Computed values

crystal & system & method & remark & result \\
\hline
wurtzite ZnO alloyed with Mg at 33.3% of the cation sites & (0001) film at +3% biaxial strain, one quasi-random Zn32Mg16O48 cell & HSE06 on r2SCAN+rVV10 geometries & this method missed its lab check & calculated electronic band gap (counting any defect levels) 3.3 eV \\
8-formula-unit cell of brookite TiO2 with 7 Ge substituted for Ti & one quasi-random cell, stress-free, space group P1 & HSE06 on r2SCAN+rVV10 geometries & not checked against measurements; the brookite cell's phonons weren't tested & calculated electronic band gap 4.5 eV \\
wurtzite AlN alloyed with Gd at 8.33% of the cation sites & (0001) film at -1% biaxial strain, one quasi-random Al44Gd4N48 cell, uniform polarization reversal through the layered hexagonal structure & HSE06 on r2SCAN+rVV10 geometries & 4f levels left out & calculated electronic band gap (at the transition state) 3.7 eV \\
Sc,F-codoped t-HfO2 (P42/nmc) with 3.12% Sc on the cation sublattice and 1.56% F on the anion sublattice & stress-free, one quasi-random Hf31ScO63F cell & HSE06 on r2SCAN+rVV10 geometries & not checked against measurements & calculated electronic band gap (counting any defect levels) 6.3 eV \\
perovskite-type BaTiO3 in which hafnium replaces 1 of the titanium atoms in 8 formula units & stress-free, space group R3m & HSE06 on r2SCAN+rVV10 geometries & not checked against measurements & calculated electronic band gap 4.0 eV \\
wurtzite ZnO & (0001) film at -2% biaxial strain, uniform polarization reversal through the layered hexagonal structure & HSE06 on r2SCAN+rVV10 geometries & - & calculated electronic band gap (at the transition state) 2.9 eV \\
perovskite-type SrTiO3 in which barium replaces 1 of the strontium atoms in 4 formula units & stress-free, space group Pm & DD-PBE0 on r2SCAN+rVV10 geometries & not checked against measurements; a lower form of the perovskite cell exists & calculated electronic band gap 3.4 eV \\
180° ferroelectric domain wall lying in the (11-20) plane of wurtzite MgTe & the armchair inversion boundary, at +3% biaxial strain across the polar axis & HSE06 on r2SCAN+rVV10 geometries & not checked against measurements; small changes of the gap are unreliable & calculated electronic band gap (of a single domain, on the supercell's k-mesh) 2.9 eV; calculated electronic band gap (with the walls, on the supercell's k-mesh) 2.9 eV; valence-band edge shift with respect to the single domain 0.04 eV; CBO relative to a single domain 0.01 eV \\